Simulation summary

According to TASK, V_In near the interface of Al2O3 with cation-terminated In0.5Ga0.5As(001) (3.3 Å into the In0.5Ga0.5As from interface 2, the lower cation-terminated (001) face of In0.5Ga0.5As against Al2O3, at a site bonded to 4 As) (remark: one site in one model; a metastable level in HSE06; the defect moves or rebonds away from this site; includes a wider rearrangement of the stack; the same calculation in HSE06 missed its lab check) has a transition level above valence band of In0.5Ga0.5As (+1/0) of 0.15 eV.